Computed values

LiAlO2 [P41212] / HSE06@PBE / calculated direct gap Eg,dir: 6.298 eV